When tetragonal LiCuS (lithium copper sulfide) (P4_2/mmc) is calculated with PBEsol+U, the electron effective mass is 0.16 electron masses.
We ran LDA on rhombohedral In4AlP5 (indium aluminum phosphide) (R3m) and found that its electron effective mass is 0.06 electron masses.
When a free-standing 2D crystal of monoclinic Mo2SSe2Te (P2_1/m) (thickness of 2 layers) is calculated with r2SCAN, the electron effective mass is 0.63 electron masses.
We ran r2SCAN on monoclinic Cd4Mg4Se3Te5 (Pm) and found that its electron effective mass is 0.17 electron masses.
When a free-standing 2D crystal of monoclinic HfSSe (C2/m) (thickness of 3 layers) is calculated with PBE+D3(BJ) (remark: doubtful), the electron effective mass is 0.33 electron masses.
We ran PBE+D3 on K6Cl5Br (P2/m) and found that its electron effective mass is 0.44 electron masses.
When cubic B4PN3 (P-43m) is calculated with PW91, the electron effective mass is 0.39 electron masses.
When Hf2GeN4 (Imma) is calculated with PBE, the electron effective mass is 0.44 electron masses.
When cubic Y4CaCdSe8 (yttrium calcium cadmium selenide) (F-43m) is calculated with LDA, the electron effective mass is 0.26 electron masses.
When BaZnOSe (Pm) is calculated with PBE, the electron effective mass is 0.37 electron masses.
When a free-standing 2D crystal of trigonal bismuth tellurium iodide (P3m1) (thickness of 3 layers) is calculated with LDA, the electron effective mass is 0.64 electron masses.
We ran r2SCAN on InGaAl2O6 (R3) and found that its electron effective mass is 0.32 electron masses.
When ZrAsBr (P3m1) is calculated with r2SCAN, the electron effective mass is 0.87 electron masses.
When orthorhombic Cd3ZnTe2Se2 (Cmm2) is calculated with AM05, the electron effective mass is 0.05 electron masses.
When monoclinic In2Ga4As3P3 (Cm) is calculated with r2SCAN, the electron effective mass is 0.08 electron masses.
We ran r2SCAN on cubic caesium hexafluoroplatinate(IV) (Fm-3m) and found that its electron effective mass is 2.66 electron masses.
When cubic CsRbPtI6 (cesium rubidium platinum iodide) (F-43m) is calculated with PBE, the electron effective mass is 0.44 electron masses.
When monoclinic MgZn2CdO4 (magnesium zinc cadmium oxide) (Pm) is calculated with r2SCAN, the electron effective mass is 0.22 electron masses.
We ran PBE on rhombohedral Hf3Si3N8 (R3) and found that its electron effective mass is 0.98 electron masses.
When monoclinic CaPbHfTiO6 (Pm) is calculated with PBEsol (remark: doubtful), the electron effective mass is 0.98 electron masses.
When a free-standing 2D crystal of 2H-molybdenum(IV) telluride (P6_3/mmc) (thickness of 4 layers) is calculated with LDA, the electron effective mass is 0.53 electron masses.
We ran rSCAN on Sn2Si3Ge5 (Cm) and found that its electron effective mass is 0.13 electron masses.
When gamma-gallium monoselenide is calculated with vdW-DF-cx, the electron effective mass is 0.12 electron masses. When GaSe (phase not stated) is measured, the electron mass is 0.5 m_e (in the basal plane, indirect-gap conduction band minimum).
We ran PBE on ZnSiN2 (P3m1) and found that its electron effective mass is 0.22 electron masses.